Calculated properties

crystal  case  method  remark  change in adsorbate binding energy from the clean surface (positive = weakened, negative = strengthened) [eV]
Ru(dmbd)(CO)3 adsorbed on Ru(10-15) precovered with 5.9 CO per nm²  1.69 nm² cell, dmbd: 2,3-dimethylbutadiene  RPBE//rev-vdW-DF2  the same calculation in rev-vdW-DF2 missed its lab check on clean surfaces; it may split as it lands  1.59
SiH4 adsorbed on Mo(110) precovered with 1.7 acac per nm²  1.75 nm² cell, acac: acetylacetonate  r2SCAN+rVV10//rev-vdW-DF2  the same calculation in rev-vdW-DF2 missed its lab check on clean surfaces; the layer rearranges into a higher form than its reference, and a lower one may exist; an adsorbed state may be short-lived; it may split as it lands; the search may have missed a lower arrangement of the layer; the clean surface's cell may differ in width  0.13